{"formula": "Ce₅Zr₃O₁₆", "sg": "#21", "xc": "HSE06 hybrid DFT", "calculated minimum vertical gap between the valence and conduction bands [eV]": 3.65}